First-principles data

According to HSE06 (relaxed in HSE06), O at an interstitial site in a-InGaZnO$_{4}$ (at a site where it rests at charge 0 as a peroxide ion, with O bonded to Ga at 1.99 Å, Zn at 2.06 Å, In at 2.30 Å, and O bonded to Zn at 1.99 Å, Zn at 2.20 Å) (remark: a learned potential made the glass; not checked against measurements, and a related check on crystals missed; the RPA puts such levels lower in energy; one site in one model) has an E$_{CBM}$ - E(0/-2) of 1.35 eV.